First-principles data

* amorphous InGaZnO4 (a-InGaZnO4), O atom (bonded to 2 In, 1 Ga and 1 Zn; 3.55 Å from the defect) at interstitial H (charge +1; as a hydroxyl; nearest metals Ga at 2.5 Å, Zn at 2.6 Å, Zn at 2.7 Å, In at 2.7 Å and Zn at 3.1 Å): LAK on r2SCAN geometries (remark: such values missed their lab check; a learned potential made the glass) oxygen-17 quadrupolar coupling C_Q 3.60 MHz